- trigonal WNbS₂Se₂ [P3m1], neutral W interstitial (Wᵢ), 48-atom cell: MS1 DOS within ~0.4 eV of E_F 0.435 states/eV per atom
- monoclinic Sn₂NbTe₃SSe₂ [Cm]: HSE06+D3(BJ) DOS within ~0.4 eV of E_F 0.207 states/eV per atom
- MgZn3Ga2 [Immm], In substituting for Mg, 1 in 6: DFT-PBEsol DOS within ~0.4 eV of E_F 0.296 states/eV per atom
- Ti3Cu3S8 [R-3m], neutral Ti-on-Cu antisite (4-fold site), 28-atom cell: DFT-r2SCAN DOS within ~0.4 eV of E_F 0.455 states/eV per atom
- monoclinic Al₅Ag₄ [C2/m], Mg incorporated on the Ag sublattice (Mg_Ag) (next to 5 Ag and 7 Al), 1 in 12: DFT-PBEsol DOS within ~0.4 eV of E_F 0.328 states/eV per atom
- cubic GdMg₃ [Fm3̄m], neutral Mg monovacancy (V_Mg) (next to 4 Gd and 4 Mg), 32-atom cell: DFT-r2SCAN (remark: not the ground state) DOS within ~0.4 eV of E_F 0.496 states/eV per atom, electron spin polarization in an energy window around E_F -0.57 %, largest single-site spin moment (m_max) 7.396 Bohr magnetons
- hexagonal IrMgP [P6̄2m], As incorporated on the P sublattice (As_P) (next to 3 Ir and 6 Mg), 5.56% As: DFT-PBEsol DOS within ~0.4 eV of E_F 0.253 states/eV per atom
- WSi [P4/nmm], Bi substituting for Si, 1 in 16: r2SCAN+SOC DOS within ~0.4 eV of E_F 0.277 states/eV per atom
- tetragonal ScY₄S₅ [I4/mmm], neutral S monovacancy (V_S) (next to 1 Sc and 5 Y), 50-atom cell: DFT-PBEsol DOS within ~0.4 eV of E_F 0.460 states/eV per atom
- monoclinic Pt₃Ba [C2/m], Ca incorporated on the Ba sublattice (Ca_Ba) (20-fold site), 1 in 9: DFT-HSE06 DOS within ~0.4 eV of E_F 0.438 states/eV per atom
- hexagonal Pd₃Mn [P6₃/mmc], neutral O interstitial defect (Oᵢ), 24-atom cell: r2SCAN+rVV10 DOS within ~0.4 eV of E_F 0.727 states/eV per atom, electron spin polarization in an energy window around E_F -10.80 %, total spin moment per cell 29.45 Bohr magnetons, largest single-site spin moment (m_max) 4.255 Bohr magnetons
- Co7Al11Ge [P1], middle pair: DFT-PBEsol DOS within ~0.4 eV of E_F 0.535 states/eV per atom, E_int of the pair (< 0 for attraction) 0.213 eV
- orthorhombic Ni₃RuGe₂ [Pmc2₁]: DFT-r2SCAN DOS within ~0.4 eV of E_F 0.623 states/eV per atom
- tetragonal Cu₅S₄ [I4̄2m], neutral Cu monovacancy (V_Cu) (site 1 of 3), 36-atom cell: optPBE-vdW DOS within ~0.4 eV of E_F 0.685 states/eV per atom
- hexagonal Mn₂W [P6₃/mmc]: DFT-r2SCAN DOS within ~0.4 eV of E_F 1.216 states/eV per atom
- hexagonal Fe₆MgP₄ [P6̄m2], Zn incorporated on the Fe sublattice (Zn_Fe) (11-fold site), 16.7% Zn: WC DOS within ~0.4 eV of E_F 0.748 states/eV per atom, electron spin polarization in an energy window around E_F -22.11 %, total spin moment per cell 1.642 Bohr magnetons, largest single-site spin moment (m_max) 0.582 Bohr magnetons
- orthorhombic Ga₅Pd₂Sr [Immm], Na incorporated on the Sr sublattice (Na_Sr), 1 in 4: DFT-r2SCAN DOS within ~0.4 eV of E_F 0.309 states/eV per atom
- tetragonal Al₆CrTi [P4/mmm], neutral Al monovacancy (V_Al) (next to 8 Al and 4 Ti), 32-atom cell: DFT-HSE06 DOS within ~0.4 eV of E_F 0.320 states/eV per atom, electron spin polarization in an energy window around E_F -29.13 %, total spin moment per cell 12.32 Bohr magnetons, largest single-site spin moment (m_max) 3.259 Bohr magnetons
- tetragonal RuVTi [I4mm]: TM DOS within ~0.4 eV of E_F 0.527 states/eV per atom
- tetragonal Pd₄ZrMg₃ [P4/mmm], neutral antisite Pd on the Mg sublattice (Pd_Mg) (8-fold site), 32-atom cell: revTPSS DOS within ~0.4 eV of E_F 0.529 states/eV per atom
- triclinic ReMo₄S₅Se₅ [P1], As incorporated on the Se sublattice (As_Se) (site 4 of 5), 1 in 10: r2SCAN+D3(BJ) (remark: doubtful: the cells may differ in a second way, such as a distortion that only some of them made, so their differences needn't come from the stated change) DOS within ~0.4 eV of E_F 0.085 states/eV per atom, electron spin polarization in an energy window around E_F 13.60 %, total spin moment per cell 0.997 Bohr magnetons, largest single-site spin moment (m_max) 0.363 Bohr magnetons
- rhombohedral FeV₃Hf₂ [R3̄m], neutral antisite Hf on the Fe sublattice (Hf_Fe), 24-atom cell: SCAN DOS within ~0.4 eV of E_F 1.047 states/eV per atom
- cubic InCoMn₂ [F4̄3m], Pb incorporated on the In sublattice (Pb_In), 1 in 8: DFT-PBEsol (remark: doubtful) DOS within ~0.4 eV of E_F 0.813 states/eV per atom, electron spin polarization in an energy window around E_F 15.06 %, total spin moment per cell 16.25 Bohr magnetons, largest single-site spin moment (m_max) 3.125 Bohr magnetons
- A15 Cr₃Ge, Pt incorporated on the Ge sublattice (Pt_Ge), 1 in 8: HSE03 DOS within ~0.4 eV of E_F 0.577 states/eV per atom
- trigonal SnInSb [P3m1]: DFT-PBEsol DOS within ~0.4 eV of E_F 0.410 states/eV per atom
- orthorhombic AlGaPtIrZr₂ [Amm2]: DFT-PBEsol (remark: doubtful: it relaxed to a cell whose proportions differ from the given one's by over 8%) DOS within ~0.4 eV of E_F 0.574 states/eV per atom, mixing energy relative to Zr₂Pt₂GaAl and Zr₂Ir₂GaAl in the P6̄m2 structure -2.634 meV/atom
- tetragonal Ni₂RhHf [P4/mmm]: DFT-PBEsol DOS within ~0.4 eV of E_F 0.860 states/eV per atom, electron spin polarization in an energy window around E_F -5.62 %, largest single-site spin moment (m_max) 0.074 Bohr magnetons
- tetragonal Ga₃InAu₄La₂ [P4̄m2], neutral Au monovacancy (V_Au) (site 3 of 3), 30-atom cell: r2SCAN+SOC DOS within ~0.4 eV of E_F 0.518 states/eV per atom
- face-centered cubic aluminum, neutral N interstitial defect (Nᵢ), 27-atom cell: DFT-r2SCAN (remark: doubtful: the k-mesh, or the interpolation on it, may be too coarse) DOS within ~0.4 eV of E_F 0.348 states/eV per atom
- CuFeSb [R3m], Mn substituting for Cu (8-fold site), 1 in 8: DFT-PBEsol DOS within ~0.4 eV of E_F 0.641 states/eV per atom, electron spin polarization in an energy window around E_F -17.50 %, total spin moment per cell 19.81 Bohr magnetons, largest single-site spin moment (m_max) 3.044 Bohr magnetons
- orthorhombic Co₅Ti₆ [Cmmm], neutral Ti interstitial (Tiᵢ), 33-atom cell: SG4 DOS within ~0.4 eV of E_F 1.124 states/eV per atom
- Ga3Se4 [P-43m]: WC DOS within ~0.4 eV of E_F 0.360 states/eV per atom